With DD-RSH-CAM, we obtain for N at an interstitial site (Nᵢ) in trigonal yttrium oxyfluoride (remark: the guest may have taken a host atom's site) a distance from the N atom to its nearest neighbour, Y (charge -3) of 2.18 Å.

With DD-RSH-CAM, we obtain for N at the O position (NO) in cubic yttrium(III) oxide a distance from the N atom to its nearest neighbour, Y (charge -1) of 2.21 Å and a displacement of the N atom from the lattice site (charge -1) of 0.03 Å.